First-principles data

| crystal | space group | case | theory | result |
|---|---|---|---|---|
| Sc2Ir3Ga5 | P4/mbm | element: Sc | a learned potential, harmonic, on a structure that the potential relaxed and DFT didn't | lowest Γ-point optical phonon frequency from a machine-learned potential (negative if imaginary) -25 cm⁻¹; highest Γ-point phonon frequency without LO-TO splitting (machine-learning potential) 288 cm⁻¹; phonon ω$_{min}$ over cell-doubling q (ML potential, < 0 if imaginary) -48 cm⁻¹; wavenumber of the largest imaginary mode from a machine-learned force field (written as negative, 0 if absent) -48 cm⁻¹; highest phonon frequency from a machine-learned interatomic potential 315 cm⁻¹ |
| tetragonal CsSrAs | No. 129 | element: Sr | PET-OMAD, harmonic (on a structure that the potential relaxed and DFT didn't) | lowest Γ-point optical phonon frequency from a machine-learned potential (negative if imaginary) 29 cm⁻¹; highest Γ-point phonon frequency without LO-TO splitting (machine-learning potential) 154 cm⁻¹; phonon ω$_{min}$ over cell-doubling q (ML potential, < 0 if imaginary) 16 cm⁻¹; wavenumber of the largest imaginary mode from a machine-learned force field (written as negative, 0 if absent) 0 cm⁻¹; highest phonon frequency from a machine-learned interatomic potential 176 cm⁻¹; first moment of the normalised phonon DOS from a machine-learned potential 88 cm⁻¹ |